Computed values

Formula; Theory; Workfunction [eV]
D022 TiAl3(112) surface; r2SCAN; 4.2